DFT results

Compound & Symmetry & System & Functional & Surface energy [J/m2] \\
\hline
SnBiAsTe & F$\bar{4}$3m & (110) facet & r2SCAN+rVV10 & 0.5 \\
CaPdH2 & P4/mmm & (101) surface, another cut & r2SCAN+rVV10 & 0.9 \\
hafnium diarsenide & Pnma & (102) facet & r²SCAN & 1.1 \\
Pd$_{2}$Pt$_{7}$Te$_{8}$ & R3m & (0001) facet & r2SCAN+rVV10 & 0.5 \\
BaRh$_{2}$B$_{2}$ & I4/mmm & (001) facet & r2SCAN+rVV10 & 1.1 \\
L21 Rh$_{2}$CuSn & - & (331) facet & PBE & 1.7 \\
YSc4CO4 & I4/m & (001) surface & r²SCAN & 1.0 \\
Zr$_{2}$AlN & P6$_{3}$/mmc & (10$\bar{1}$2) facet & r2SCAN+rVV10 & 2.2 \\